Relaxed structures from a DFT study of Fe on Ge's site at the Lomer edge dislocation in Ge (Fd-3m)

They can include metastable forms and reference structures, such as a clean host or a free molecule. Learned potentials proposed many of the starting structures, and made any amorphous part.

The defect in the dipole's cell (FeGe559, net moment 4 μB), relaxed in r2SCAN:
560
Lattice="19.962 -20.1924 -2.0262 19.9653 20.1924 1.9898 0 0 16.0607" pbc="T T T"
Ge 33.33 -0.569 -0.06
Ge 19.892 -18.027 -0.018
Ge 22.056 -16.595 -0.021
Ge 17.968 -16.54 -0.017
Ge 20.476 -12.268 -0.019
Ge 24.489 -12.275 -0.024
Ge 16.587 -12.187 -0.014
Ge 12.666 -12.074 -0.012
Ge 26.561 -10.854 -0.026
Ge 10.653 -10.753 -0.01
Ge 18.56 -10.774 -0.016
Ge 22.49 -10.82 -0.022
Ge 14.661 -10.744 -0.014
Ge 8.646 -6.763 -0.008
Ge 12.642 -6.76 -0.012
Ge 16.518 -6.595 -0.014
Ge 20.394 -6.483 -0.02
Ge 24.425 -6.453 -0.024
Ge 28.554 -6.316 -0.027
Ge 32.656 -6.317 -0.031
Ge 10.642 -5.465 -0.01
Ge 6.78 -5.258 -0.008
Ge 14.505 -5.253 -0.012
Ge 18.356 -5.047 -0.017
Ge 22.336 -5.029 -0.021
Ge 26.399 -4.96 -0.025
Ge 34.811 -4.965 -0.032
Ge 30.603 -4.786 -0.028
Ge 9.392 -1.302 -0.009
Ge 11.886 -1.301 -0.01
Ge 5.617 -0.815 -0.001
Ge 15.657 -0.813 -0.015
Ge 1.574 -0.74 0.004
Ge 19.696 -0.74 -0.016
Ge 23.74 -0.691 -0.019
Ge 37.449 -0.684 -0.026
Ge 27.839 -0.563 -0.03
Ge 19.636 -19.449 1.991
Ge 22.308 -15.162 1.983
Ge 18.321 -15.135 1.988
Ge 20.372 -13.702 1.982
Ge 24.406 -13.743 1.981
Ge 16.54 -13.53 2.013
Ge 10.647 -9.415 1.997
Ge 14.663 -9.408 1.996
Ge 18.559 -9.384 1.994
Ge 22.493 -9.368 1.986
Ge 26.564 -9.349 1.982
Ge 30.606 -9.343 1.979
Ge 8.633 -8.095 1.998
Ge 12.657 -8.089 1.996
Ge 16.587 -7.964 1.994
Ge 20.489 -7.909 1.989
Ge 24.497 -7.921 1.984
Ge 28.578 -7.835 1.98
Ge 10.641 -4.165 1.998
Ge 6.864 -3.896 1.999
Ge 14.418 -3.892 1.996
Ge 18.174 -3.631 1.99
Ge 22.159 -3.595 1.987
Ge 26.273 -3.496 1.983
Ge 34.928 -3.499 1.976
Ge 30.608 -3.249 1.979
Ge 8.867 -2.591 1.998
Ge 12.412 -2.59 1.997
Ge 5.18 -2.217 2.003
Ge 16.099 -2.211 1.992
Ge 20.053 -2.149 1.99
Ge 24.077 -2.111 1.987
Ge 37.123 -2.118 1.972
Ge 28.245 -1.974 1.983
Ge 32.959 -1.969 1.976
Ge 8.245 1.974 2.001
Ge 13.02 1.975 1.994
Ge 4.035 2.116 2.005
Ge 17.21 2.118 1.99
Ge 21.262 2.162 1.987
Ge 25.268 2.226 1.985
Ge 35.725 2.226 1.974
Fe 32.757 2.293 1.981
Ge 29.036 2.608 1.98
Ge 10.633 3.24 1.998
Ge 6.259 3.494 2.001
Ge 14.999 3.495 1.994
Ge 19.137 3.6 1.99
Ge 23.161 3.636 1.987
Ge 26.985 3.898 1.982
Ge 31.023 4.007 1.979
Ge 34.142 4.164 1.978
Ge 8.614 7.822 1.999
Ge 12.672 7.822 1.997
Ge 16.762 7.917 1.993
Ge 20.781 7.917 1.989
Ge 24.683 7.979 1.984
Ge 28.626 8.087 1.981
Ge 10.642 9.328 1.998
Ge 14.687 9.337 1.995
Ge 18.765 9.364 1.992
Ge 22.708 9.398 1.985
Ge 26.615 9.412 1.983
Ge 24.74 13.582 1.984
Ge 16.825 13.734 1.994
Ge 20.858 13.7 1.989
Ge 22.898 15.131 1.987
Ge 18.913 15.156 1.991
Ge 30.699 5.408 3.945
Ge 20.025 -18.039 3.995
Ge 18.147 -16.554 3.997
Ge 22.132 -16.594 3.992
Ge 20.474 -12.272 3.995
Ge 24.488 -12.276 3.99
Ge 16.591 -12.177 4.022
Ge 12.654 -12.044 4.03
Ge 26.561 -10.855 3.988
Ge 18.565 -10.77 4.008
Ge 22.488 -10.824 3.991
Ge 10.639 -10.738 4.012
Ge 14.664 -10.739 4.01
Ge 8.645 -6.765 4.006
Ge 12.641 -6.759 4.004
Ge 16.518 -6.595 4.002
Ge 20.394 -6.483 3.997
Ge 24.425 -6.453 3.992
Ge 28.554 -6.316 3.989
Ge 32.656 -6.317 3.986
Ge 10.641 -5.465 4.005
Ge 6.78 -5.258 4.006
Ge 14.505 -5.253 4.003
Ge 18.356 -5.047 3.998
Ge 22.336 -5.029 3.995
Ge 26.399 -4.96 3.99
Ge 34.811 -4.965 3.983
Ge 30.603 -4.786 3.986
Ge 9.391 -1.301 4.004
Ge 11.885 -1.301 4.004
Ge 5.615 -0.816 4.008
Ge 15.657 -0.812 3.998
Ge 1.573 -0.742 4.008
Ge 19.696 -0.738 3.995
Ge 23.74 -0.689 3.992
Ge 37.448 -0.684 3.97
Ge 27.839 -0.562 3.995
Ge 33.327 -0.572 4.015
Ge 7.847 0.558 4.008
Ge 13.425 0.561 4.001
Ge 3.731 0.694 4.012
Ge 17.537 0.7 3.998
Ge 21.585 0.75 3.995
Ge 25.624 0.817 3.995
Ge 35.535 0.799 4
Ge 29.382 1.292 4.01
Ge 31.842 1.338 3.993
Ge 10.641 4.774 4.006
Ge 6.419 4.956 4.007
Ge 14.863 4.957 4.001
Ge 18.939 5.034 3.996
Ge 22.931 5.054 3.991
Ge 26.781 5.257 3.981
Ge 34.488 5.35 4.045
Ge 8.583 6.303 4.005
Ge 12.698 6.303 4.003
Ge 16.84 6.449 3.999
Ge 20.884 6.487 3.994
Ge 24.767 6.605 3.987
Ge 28.681 6.716 3.959
Ge 32.606 6.828 4.017
Ge 14.686 10.842 4.002
Ge 18.761 10.818 3.999
Ge 22.702 10.794 3.992
Ge 26.607 10.758 3.988
Ge 24.678 12.207 3.99
Ge 16.755 12.266 4.001
Ge 20.769 12.271 3.995
Ge 12.669 12.357 4.004
Ge 19.085 16.593 3.998
Ge 23.074 16.552 3.995
Ge 21.191 18.033 3.995
Ge 19.67 -19.447 6.004
Ge 22.321 -15.159 6.001
Ge 18.344 -15.133 6.004
Ge 20.382 -13.699 6.003
Ge 24.413 -13.742 5.998
Ge 16.515 -13.573 6.011
Ge 10.639 -9.408 6.02
Ge 14.663 -9.403 6.016
Ge 18.561 -9.38 6.014
Ge 22.493 -9.369 6
Ge 26.564 -9.351 5.997
Ge 30.605 -9.344 5.994
Ge 8.627 -8.09 6.017
Ge 12.654 -8.088 6.013
Ge 16.588 -7.962 6.012
Ge 20.491 -7.907 6.007
Ge 24.497 -7.922 5.998
Ge 28.578 -7.837 5.995
Ge 10.64 -4.164 6.012
Ge 6.863 -3.894 6.012
Ge 14.418 -3.89 6.01
Ge 18.174 -3.628 6.004
Ge 22.159 -3.592 6
Ge 26.269 -3.5 6
Ge 34.941 -3.511 5.998
Ge 30.598 -3.261 6.002
Ge 8.867 -2.59 6.012
Ge 12.412 -2.59 6.011
Ge 5.18 -2.214 6.016
Ge 16.098 -2.208 6.006
Ge 20.053 -2.146 6.003
Ge 24.076 -2.107 6.001
Ge 37.125 -2.108 5.983
Ge 28.241 -1.979 6.002
Ge 32.956 -2.007 6.01
Ge 8.263 1.973 6.015
Ge 13.017 1.975 6.009
Ge 4.087 2.112 6.019
Ge 17.194 2.117 6.005
Ge 21.22 2.158 6.002
Ge 25.174 2.218 6
Ge 36.037 2.217 5.988
Ge 28.852 2.608 5.995
Ge 32.384 2.57 6.019
Ge 10.639 3.238 6.012
Ge 6.288 3.494 6.015
Ge 14.991 3.496 6.009
Ge 19.112 3.602 6.005
Ge 23.1 3.64 6.002
Ge 26.848 3.906 5.996
Ge 34.365 3.908 5.998
Ge 30.636 4.172 5.995
Ge 8.614 7.821 6.013
Ge 12.672 7.822 6.011
Ge 16.762 7.916 6.007
Ge 20.782 7.916 6.001
Ge 24.685 7.977 5.994
Ge 28.638 8.069 5.973
Ge 10.642 9.327 6.012
Ge 14.688 9.337 6.009
Ge 18.766 9.363 6.005
Ge 22.71 9.397 5.998
Ge 26.626 9.4 5.983
Ge 24.74 13.582 5.997
Ge 16.825 13.734 6.008
Ge 20.858 13.7 6.004
Ge 22.897 15.131 6.001
Ge 18.913 15.156 6.004
Ge 20.036 -18.038 8.011
Ge 18.16 -16.552 8.012
Ge 22.14 -16.592 8.009
Ge 20.48 -12.27 8.011
Ge 24.491 -12.276 8.006
Ge 16.583 -12.201 8.016
Ge 12.658 -12.075 8.019
Ge 26.562 -10.855 8.004
Ge 10.644 -10.753 8.021
Ge 14.661 -10.751 8.017
Ge 18.557 -10.784 8.015
Ge 22.491 -10.822 8.008
Ge 8.639 -6.758 8.022
Ge 12.639 -6.755 8.018
Ge 16.519 -6.589 8.016
Ge 20.397 -6.478 8.01
Ge 24.423 -6.456 8.008
Ge 28.552 -6.321 8.006
Ge 32.658 -6.322 8.002
Ge 10.638 -5.463 8.02
Ge 6.775 -5.253 8.021
Ge 14.504 -5.25 8.018
Ge 18.357 -5.042 8.013
Ge 22.339 -5.025 8.009
Ge 26.398 -4.963 8.007
Ge 34.817 -4.975 8.002
Ge 30.602 -4.794 8.006
Ge 9.393 -1.304 8.02
Ge 11.887 -1.302 8.02
Ge 5.626 -0.819 8.026
Ge 15.654 -0.813 8.014
Ge 1.594 -0.748 8.027
Ge 19.691 -0.74 8.012
Ge 23.733 -0.691 8.009
Ge 37.479 -0.695 7.994
Ge 27.837 -0.556 8.006
Ge 33.378 -0.571 8.002
Ge 7.855 0.558 8.023
Ge 13.424 0.561 8.016
Ge 3.748 0.694 8.027
Ge 17.533 0.7 8.013
Ge 21.577 0.751 8.01
Ge 25.611 0.823 8.009
Ge 35.602 0.819 7.997
Ge 29.366 1.314 8.004
Ge 31.855 1.301 8.023
Ge 10.642 4.773 8.02
Ge 6.426 4.956 8.023
Ge 14.86 4.957 8.017
Ge 18.93 5.035 8.012
Ge 22.912 5.058 8.009
Ge 26.757 5.269 8.003
Ge 34.47 5.276 8.001
Ge 30.621 5.474 8.003
Ge 8.587 6.303 8.021
Ge 12.697 6.303 8.019
Ge 16.834 6.451 8.015
Ge 20.872 6.492 8.011
Ge 24.746 6.612 8.006
Ge 28.625 6.771 8.003
Ge 32.607 6.786 8.004
Ge 14.687 10.84 8.017
Ge 18.761 10.816 8.013
Ge 22.702 10.792 8.006
Ge 26.61 10.751 7.994
Ge 24.681 12.201 7.999
Ge 16.756 12.264 8.014
Ge 20.769 12.27 8.009
Ge 12.67 12.355 8.018
Ge 19.085 16.597 8.009
Ge 23.075 16.552 8.008
Ge 21.192 18.037 8.008
Ge 19.67 -19.448 10.018
Ge 22.321 -15.159 10.018
Ge 18.344 -15.133 10.021
Ge 20.382 -13.699 10.019
Ge 24.413 -13.742 10.015
Ge 16.515 -13.574 10.022
Ge 10.639 -9.407 10.021
Ge 14.662 -9.402 10.018
Ge 18.561 -9.38 10.015
Ge 22.492 -9.371 10.017
Ge 26.562 -9.353 10.013
Ge 30.605 -9.346 10.01
Ge 8.626 -8.088 10.027
Ge 12.654 -8.087 10.024
Ge 16.588 -7.961 10.02
Ge 20.491 -7.906 10.016
Ge 24.495 -7.924 10.015
Ge 28.576 -7.841 10.012
Ge 10.641 -4.164 10.028
Ge 6.865 -3.896 10.031
Ge 14.418 -3.891 10.026
Ge 18.173 -3.629 10.021
Ge 22.158 -3.594 10.018
Ge 26.271 -3.497 10.013
Ge 34.947 -3.509 10.007
Ge 30.607 -3.253 10.009
Ge 8.868 -2.591 10.028
Ge 12.413 -2.591 10.027
Ge 5.184 -2.216 10.034
Ge 16.098 -2.209 10.022
Ge 20.052 -2.147 10.02
Ge 24.075 -2.109 10.017
Ge 37.138 -2.116 10.002
Ge 28.242 -1.973 10.013
Ge 32.975 -1.988 10.007
Ge 8.267 1.973 10.031
Ge 13.017 1.975 10.024
Ge 4.094 2.112 10.035
Ge 17.192 2.117 10.021
Ge 21.216 2.159 10.018
Ge 25.168 2.221 10.015
Ge 36.051 2.219 10.004
Ge 28.842 2.603 10.011
Ge 32.389 2.595 10.01
Ge 10.641 3.239 10.028
Ge 6.293 3.495 10.031
Ge 14.99 3.496 10.025
Ge 19.109 3.603 10.021
Ge 23.094 3.642 10.018
Ge 26.842 3.909 10.012
Ge 34.382 3.913 10.008
Ge 30.62 4.171 10.01
Ge 8.615 7.821 10.029
Ge 12.672 7.821 10.027
Ge 16.76 7.917 10.023
Ge 20.776 7.918 10.019
Ge 24.675 7.983 10.015
Ge 28.606 8.104 10.012
Ge 10.642 9.326 10.028
Ge 14.686 9.337 10.025
Ge 18.762 9.365 10.021
Ge 22.702 9.401 10.016
Ge 26.601 9.426 10.014
Ge 24.744 13.573 10.012
Ge 16.831 13.727 10.025
Ge 20.858 13.7 10.017
Ge 22.901 15.126 10.014
Ge 18.914 15.158 10.017
Ge 20.026 -18.04 12.028
Ge 18.147 -16.555 12.027
Ge 22.132 -16.594 12.025
Ge 20.473 -12.273 12.029
Ge 24.487 -12.277 12.024
Ge 16.59 -12.177 12.01
Ge 12.653 -12.044 12.007
Ge 26.56 -10.856 12.022
Ge 18.564 -10.77 12.021
Ge 22.487 -10.825 12.026
Ge 10.639 -10.738 12.028
Ge 14.664 -10.738 12.023
Ge 8.645 -6.764 12.039
Ge 12.64 -6.759 12.033
Ge 16.518 -6.594 12.031
Ge 20.394 -6.482 12.025
Ge 24.424 -6.454 12.021
Ge 28.552 -6.32 12.016
Ge 32.657 -6.321 12.014
Ge 10.64 -5.465 12.036
Ge 6.779 -5.257 12.039
Ge 14.505 -5.253 12.033
Ge 18.356 -5.046 12.028
Ge 22.336 -5.028 12.025
Ge 26.398 -4.962 12.019
Ge 34.816 -4.973 12.011
Ge 30.602 -4.793 12.013
Ge 9.394 -1.303 12.036
Ge 11.887 -1.302 12.035
Ge 5.626 -0.818 12.042
Ge 15.655 -0.813 12.03
Ge 1.594 -0.749 12.043
Ge 19.691 -0.74 12.028
Ge 23.733 -0.691 12.025
Ge 37.479 -0.695 12.01
Ge 27.837 -0.556 12.02
Ge 33.378 -0.571 12.012
Ge 7.855 0.559 12.039
Ge 13.424 0.561 12.032
Ge 3.748 0.695 12.043
Ge 17.533 0.7 12.028
Ge 21.577 0.751 12.025
Ge 25.611 0.823 12.022
Ge 35.602 0.819 12.009
Ge 29.366 1.314 12.018
Ge 31.855 1.301 11.998
Ge 10.642 4.773 12.036
Ge 6.426 4.956 12.04
Ge 14.86 4.957 12.033
Ge 18.93 5.035 12.029
Ge 22.912 5.058 12.026
Ge 26.757 5.269 12.022
Ge 34.47 5.276 12.015
Ge 30.621 5.474 12.016
Ge 8.587 6.303 12.038
Ge 12.697 6.303 12.035
Ge 16.834 6.451 12.031
Ge 20.872 6.492 12.028
Ge 24.746 6.612 12.022
Ge 28.625 6.771 12.021
Ge 32.607 6.786 12.013
Ge 14.688 10.839 12.033
Ge 18.764 10.815 12.031
Ge 22.701 10.795 12.025
Ge 26.608 10.753 12.032
Ge 24.679 12.205 12.027
Ge 16.759 12.26 12.032
Ge 20.768 12.273 12.027
Ge 12.67 12.352 12.035
Ge 23.081 16.548 12.024
Ge 19.094 16.59 12.028
Ge 21.2 18.032 12.024
Ge 19.637 -19.448 14.033
Ge 22.306 -15.163 14.036
Ge 18.318 -15.137 14.037
Ge 20.369 -13.703 14.04
Ge 24.404 -13.744 14.032
Ge 16.539 -13.53 14.02
Ge 10.647 -9.415 14.044
Ge 14.663 -9.408 14.037
Ge 18.558 -9.384 14.035
Ge 22.493 -9.368 14.031
Ge 26.564 -9.35 14.028
Ge 30.605 -9.344 14.025
Ge 8.633 -8.094 14.046
Ge 12.657 -8.089 14.04
Ge 16.587 -7.964 14.038
Ge 20.488 -7.909 14.034
Ge 24.497 -7.921 14.029
Ge 28.578 -7.836 14.026
Ge 10.641 -4.164 14.044
Ge 6.865 -3.895 14.047
Ge 14.418 -3.892 14.042
Ge 18.173 -3.63 14.036
Ge 22.158 -3.594 14.033
Ge 26.269 -3.499 14.026
Ge 34.941 -3.51 14.016
Ge 30.598 -3.259 14.017
Ge 8.868 -2.59 14.044
Ge 12.413 -2.591 14.043
Ge 5.181 -2.214 14.05
Ge 16.098 -2.21 14.038
Ge 20.053 -2.147 14.036
Ge 24.076 -2.108 14.033
Ge 37.125 -2.108 14.022
Ge 28.241 -1.979 14.024
Ge 32.956 -2.004 14.005
Ge 8.263 1.973 14.047
Ge 13.017 1.975 14.04
Ge 17.194 2.117 14.036
Ge 21.221 2.158 14.034
Ge 25.174 2.218 14.031
Ge 36.037 2.218 14.02
Ge 28.852 2.608 14.027
Ge 32.383 2.57 14.003
Ge 10.639 3.238 14.044
Ge 6.288 3.494 14.047
Ge 14.991 3.496 14.04
Ge 19.113 3.602 14.037
Ge 23.1 3.64 14.034
Ge 26.848 3.906 14.028
Ge 34.365 3.907 14.019
Ge 30.635 4.173 14.025
Ge 8.613 7.82 14.046
Ge 12.672 7.821 14.043
Ge 16.762 7.916 14.04
Ge 20.782 7.916 14.037
Ge 24.684 7.978 14.034
Ge 28.636 8.071 14.05
Ge 10.642 9.326 14.045
Ge 14.688 9.336 14.042
Ge 18.766 9.363 14.04
Ge 22.709 9.398 14.033
Ge 26.624 9.402 14.042
Ge 24.739 13.584 14.032
Ge 16.831 13.729 14.038
Ge 20.858 13.702 14.037
Ge 22.897 15.134 14.035
Ge 18.913 15.159 14.039
Ge 4.088 2.112 14.051
Ge 13.425 0.561 16.047
Ge 17.537 0.699 16.043
Ge 21.586 0.749 16.04
Ge 25.625 0.815 16.036
Ge 35.538 0.801 16.008
Ge 29.382 1.291 16.011
Ge 31.842 1.339 16.029
Ge 14.863 4.957 16.048
Ge 18.939 5.034 16.045
Ge 22.93 5.054 16.044
Ge 26.78 5.258 16.044
Ge 34.486 5.351 15.971
Ge 16.84 6.449 16.047
Ge 20.884 6.487 16.045
Ge 24.765 6.605 16.041
Ge 32.604 6.828 15.999
Ge 14.687 10.841 16.048
Ge 18.761 10.818 16.046
Ge 22.702 10.794 16.039
Ge 26.607 10.759 16.039
Ge 24.678 12.207 16.038
Ge 16.756 12.265 16.048
Ge 20.769 12.271 16.042
Ge 12.669 12.355 16.05
Ge 19.086 16.598 16.049
Ge 23.075 16.555 16.044
Ge 21.192 18.04 16.044
Ge 7.849 0.558 16.054
Ge 3.733 0.694 16.057
Ge 10.64 4.774 16.051
Ge 6.418 4.955 16.056
Ge 30.696 5.409 16.075
Ge 8.583 6.302 16.054
Ge 12.697 6.303 16.051
Ge 28.679 6.718 16.063
